{"compound": "Hf2Te3 (10-10)", "space_group": "R-3, no. 148", "system": "7.9 Å slab", "method": "HSE06", "work function φ [eV]": 4.43}
{"compound": "SrPb2Te2Se", "space_group": "C2/m, no. 12", "method": "r2SCAN", "average electron effective mass [m_e]": 0.21}
{"compound": "SrRh4Ga6", "space_group": "P-6m2", "system": "neutral H interstitial, 33-atom cell", "method": "PBEsol", "displacement d_max of the most displaced host atom [angstrom]": 0.115}
{"compound": "In2SeS4", "space_group": "C2/m", "method": "r2SCAN+D4", "remark": "doubtful: it includes the strain energy of another functional's geometry", "formation enthalpy [eV/atom]": -0.46}
{"compound": "CaPtAs", "space_group": "Pmc21", "system": "(110) surface, 11.7 Å film", "method": "r2SCAN+rVV10+SOC", "conduction band minimum below the vacuum level [eV]": 3.62}
{"compound": "Mg2Sc3Pd3", "space_group": "P63/mcm, no. 193", "system": "neutral Pd_Mg center, vs. pure elements, 32 atoms/cell", "method": "r2SCAN", "formation energy [eV]": -0.49}
{"compound": "Au8Cu", "space_group": "I4/mmm, no. 139", "method": "r2SCAN+D3(BJ)", "remark": "doubtful: it includes the strain energy of another functional's geometry", "formation enthalpy [eV/atom]": 0.00}
{"compound": "TaCuAl2", "space_group": "P4/mmm, no. 123", "system": "neutral Cu_Al center, 32-atom simulation cell", "method": "r2SCAN", "average outward movement of the atoms coordinating the defect site [angstrom]": -0.028, "displacement d_max of the most displaced host atom [angstrom]": 0.094}